Simulation summary

Ti₃TaNb₂Hf₂C₈ in P1 / r2SCAN+SOC (remark: doubtful: it includes the strain energy of another functional's geometry) / mixing enthalpy with respect to C2/m HfNbTi₂C₄ and C2/m HfNbTa₂C₄: -13.62 meV atom⁻¹